DFT (PBEsol) predicts that randomly distributed substitutional Ni on Al sites in Al3Sc (scandium trialuminide) [Pm-3m] (12.0 defects per 100 lattice sites, i.e. 16% of the Al sublattice) has a smallest nearest-neighbour separation between nickel atoms of 2.74 angstrom, a shortest Ni–Sc distance of 2.58 angstrom, a shortest Ni–Al distance of 2.51 angstrom, a smallest nearest-neighbour separation between scandium atoms of 3.65 angstrom, a shortest Sc–Al distance of 2.71 angstrom and a smallest nearest-neighbour separation between aluminum atoms of 2.67 angstrom.